Computed values

| Crystal | Symmetry | Case | Functional | Result |
|---|---|---|---|---|
| WMo2C3 | P-62m | P substituting for C, 1 in 18 | DFT-PBEsol | DOS near E<sub>F</sub> (about ±0.4 eV) 0.202 states/eV per atom |
| cubic perovskite BaOsO<sub>3</sub> | - | Ru substituting for Os, 1 out of 7 | DFT-r2SCAN | DOS near E<sub>F</sub> (about ±0.4 eV) 0.327 states/eV per atom; spin polarization near E<sub>F</sub> -29.07 %; net magnetic moment of the simulation cell (spin only) 13.21 μB; maximum spin magnetic moment on a single atom 1.088 μB |